{"formula": "tantalum niobium vanadium nitride Ta₃NbV₂N₆", "sg": "P6̄", "xc": "PET-OMAD-S (machine-learned potential)", "modulus of rigidity (Hill average) [GPa]": 164.4, "Young's modulus (Voigt–Reuss–Hill average) [GPa]": 414.5, "C11 [GPa]": 475.1, "C12 [GPa]": 224.4, "C13 [GPa]": 143.9, "C33 [GPa]": 621.9}
{"formula": "Ba-Sr-Cu compound Ba₂Sr₂Cu", "sg": "P4/mmm", "xc": "PET-OMat-S (machine-learned potential)", "modulus of rigidity (Hill average) [GPa]": 8.14, "Young's modulus (Voigt–Reuss–Hill average) [GPa]": 20.28, "C11 [GPa]": 24.03, "C12 [GPa]": 8.83, "C13 [GPa]": 7.41, "C33 [GPa]": 24.18}
{"formula": "cerium chromium nitride Ce₃CrN", "sg": "Pm3̄m", "xc": "r2SCAN", "remark": "doubtful", "modulus of rigidity (Hill average) [GPa]": 28.51, "Young's modulus (Voigt–Reuss–Hill average) [GPa]": 64.70, "C11 [GPa]": 66.90, "C12 [GPa]": 10.86, "C44 [GPa]": 28.83, "νH": 0.135}
{"formula": "CaSrNH", "sg": "R3m", "xc": "PBEsol", "modulus of rigidity (Hill average) [GPa]": 34.39, "Young's modulus (Voigt–Reuss–Hill average) [GPa]": 83.66, "C11 [GPa]": 119.8, "C12 [GPa]": 31.16, "C13 [GPa]": 20.95}
{"formula": "Ta-Rh-Pb compound TaRhPb", "sg": "F4̄3m", "xc": "PET-OMat-S (machine-learned potential)", "modulus of rigidity (Hill average) [GPa]": 45.89, "Young's modulus (Voigt–Reuss–Hill average) [GPa]": 125.5, "C11 [GPa]": 216.0, "C12 [GPa]": 129.4, "C44 [GPa]": 47.70, "νH": 0.368}
{"formula": "InHgAsSe", "sg": "R3m", "xc": "PBEsol", "modulus of rigidity (Hill average) [GPa]": 20.21, "Young's modulus (Voigt–Reuss–Hill average) [GPa]": 53.77, "C11 [GPa]": 83.37, "C12 [GPa]": 37.11, "C13 [GPa]": 35.18, "C33 [GPa]": 95.19}
{"formula": "Hf₃Ba₃Sb₅P", "sg": "Cm", "xc": "SevenNet-l3i5 (machine-learned potential)", "modulus of rigidity (Hill average) [GPa]": 21.31, "Young's modulus (Voigt–Reuss–Hill average) [GPa]": 55.56, "maximum phonon frequency at Γ (simulation cell) [1/cm]": 274.2, "ΔH_mix relative to BaHfP₂ (R3̄m) and BaHfSb₂ (R3̄m) [meV atom⁻¹]": -20.94, "νH": 0.304, "vL (polycrystal) [km/s]": 3.284}
{"formula": "copper mercury aluminum sulfide CuHg₂AlS₄", "sg": "I4̄", "xc": "PBEsol", "modulus of rigidity (Hill average) [GPa]": 23.73, "Young's modulus (Voigt–Reuss–Hill average) [GPa]": 64.24, "C11 [GPa]": 93.79, "C12 [GPa]": 64.62, "C13 [GPa]": 63.23}
{"formula": "Sc-Al-Ga compound ScAlGa", "sg": "I4/mmm", "xc": "PET-OMat-S (machine-learned potential)", "modulus of rigidity (Hill average) [GPa]": 40.12, "Young's modulus (Voigt–Reuss–Hill average) [GPa]": 103.5, "C11 [GPa]": 127.2, "C12 [GPa]": 75.39, "C13 [GPa]": 37.91, "C33 [GPa]": 181.7}
{"formula": "magnesium lead sulfide MgPb₄S₅", "sg": "Immm", "xc": "PET-OMAD-S (machine-learned potential)", "modulus of rigidity (Hill average) [GPa]": 23.66, "Young's modulus (Voigt–Reuss–Hill average) [GPa]": 62.06, "νH": 0.311, "vL (polycrystal) [km/s]": 3.519, "polycrystalline shear wave velocity [km/s]": 1.842, "Debye temperature ΘD from the average sound velocity [K]": 212.3}
{"formula": "copper zinc aluminum selenide CuZnAlSe₃", "sg": "Cm", "xc": "PET-OMat-S+D3(BJ) (machine-learned potential)", "modulus of rigidity (Hill average) [GPa]": 26.97, "Young's modulus (Voigt–Reuss–Hill average) [GPa]": 71.42, "νH": 0.324, "vL (polycrystal) [km/s]": 4.558, "polycrystalline shear wave velocity [km/s]": 2.325, "Debye temperature ΘD from the average sound velocity [K]": 277.7}
{"formula": "LiAuP2", "sg": "C2/m", "xc": "PBEsol", "modulus of rigidity (Hill average) [GPa]": 26.69, "Young's modulus (Voigt–Reuss–Hill average) [GPa]": 67.01, "νH": 0.255, "vL (polycrystal) [km/s]": 3.675, "polycrystalline shear wave velocity [km/s]": 2.107, "Debye temperature ΘD from the average sound velocity [K]": 264.2}